crystal  theory  remark  log₁₀ reaction probability per collision (100 °C, high-pressure limit)  log₁₀ reaction probability per collision (200 °C, high-pressure limit)  log₁₀ reaction probability per collision (300 °C, high-pressure limit)  log₁₀ reaction probability per collision (400 °C, high-pressure limit)
gas-phase ligand exchange Pt(MeCp)(CH3)3 + AlH3 → PtH(CH3)3 + AlH2(MeCp)  transition-state theory with Eckart tunneling on ωB97M-V//ωB97X-D3(BJ)  not checked against measurements; the pair may be trapped as a complex  -10.0  -7.4  -6.3  -6.0